crystal, system, functional, remark, result
gaseous NS, name: nitrogen monosulfide, PBE0-D3(BJ)//ωB97X-D3(BJ), not checked against measurements, first vertical ionization energy 9.27 eV; adiabatic ionization potential 9.15 eV; vertical electron affinity 1.19 eV; anion vertical detachment energy 1.60 eV
gaseous RuHF3, name: trifluorohydridoruthenium, r2SCAN-D4//ωB97X-D3(BJ), not checked against measurements; a ground state's spin is unsure, first vertical ionization energy 10.24 eV; adiabatic ionization potential 10.06 eV; vertical electron affinity 1.31 eV; adiabatic electron affinity Eea 3.18 eV
gaseous CaMe, name: methylcalcium, B2GP-PLYP-D3(BJ)//ωB97X-D3(BJ), not checked against measurements, first vertical ionization energy 5.50 eV; adiabatic ionization potential 5.50 eV; vertical electron affinity 0.79 eV; adiabatic electron affinity Eea 0.84 eV; anion vertical detachment energy 0.82 eV
gaseous IrF2Cl2, name: dichlorodifluoroiridium, CCSD(T)//ωB97X-D3(BJ), not checked against measurements, first vertical ionization energy 11.36 eV; vertical electron affinity 4.38 eV; adiabatic electron affinity Eea 4.58 eV; anion vertical detachment energy 4.76 eV
gaseous TaBr, name: tantalum monobromide, CCSD(T)//ωB97X-D3(BJ), "not checked against measurements; includes a large, rough spin-orbit shift; a ground state's spin is unsure", first vertical ionization energy 7.51 eV; adiabatic ionization potential 7.45 eV
gaseous PF2Br, name: bromodifluorophosphine, r2SCAN-D4//ωB97X-D3(BJ), this method's mean absolute error is over its lab check's limit, first vertical ionization energy 10.67 eV
gaseous AlH2(NEtMe2), name: (ethyldimethylamine)dihydridoaluminium, B2GP-PLYP-D3(BJ)//ωB97X-D3(BJ), not checked against measurements, first vertical ionization energy 5.95 eV; adiabatic ionization potential 4.98 eV; adiabatic electron affinity Eea 0.14 eV; anion vertical detachment energy 0.65 eV
gaseous SiH2(tBu), name: (tert-butyl)dihydridosilicon, ωB97M-V//ωB97X-D3(BJ), not checked against measurements, first vertical ionization energy 7.76 eV; adiabatic ionization potential 6.73 eV; vertical electron affinity 0.80 eV; anion vertical detachment energy 1.85 eV
gaseous B(CO), name: carbonylboron, r2SCAN-D4//ωB97X-D3(BJ), not checked against measurements, first vertical ionization energy 10.03 eV; adiabatic ionization potential 9.61 eV; vertical electron affinity 1.33 eV; adiabatic electron affinity Eea 1.48 eV; anion vertical detachment energy 1.53 eV
gaseous Rh(NH2)2, name: diamidorhodium, B2GP-PLYP-D3(BJ)//ωB97X-D3(BJ), not checked against measurements; an electronic state is unsure, first vertical ionization energy 8.47 eV
gaseous SiH2F(NsBu2), name: (di-sec-butylamino)fluorosilane, B2GP-PLYP-D3(BJ)//ωB97X-D3(BJ), not checked against measurements, first vertical ionization energy 8.44 eV; adiabatic ionization potential 7.94 eV
gaseous FeCpCl(CO), name: carbonylchloro(cyclopentadienyl)iron, PBE0-D3(BJ)//ωB97X-D3(BJ), not checked against measurements; a ground state's spin is unsure, first vertical ionization energy 7.70 eV; adiabatic ionization potential 7.47 eV; vertical electron affinity 1.30 eV; adiabatic electron affinity Eea 1.81 eV; anion vertical detachment energy 2.40 eV
gaseous CH2SH, name: sulfanylmethyl radical, PBE0-D3(BJ)//ωB97X-D3(BJ), not checked against measurements, first vertical ionization energy 7.77 eV; anion vertical detachment energy 1.17 eV
gaseous Si(NMe2)(OH), name: (dimethylamido)(hydroxo)silicon, ωB97M-V//ωB97X-D3(BJ), not checked against measurements, first vertical ionization energy 8.80 eV; adiabatic ionization potential 8.31 eV
gaseous IrHF, name: fluorohydridoiridium, ωB97M-V//ωB97X-D3(BJ), not checked against measurements; a ground state's spin is unsure, first vertical ionization energy 9.54 eV; adiabatic ionization potential 9.39 eV; adiabatic electron affinity Eea 2.57 eV
gaseous GeBrI3, name: bromotriiodogermane, ωB97M-V//ωB97X-D3(BJ), -, first vertical ionization energy 9.65 eV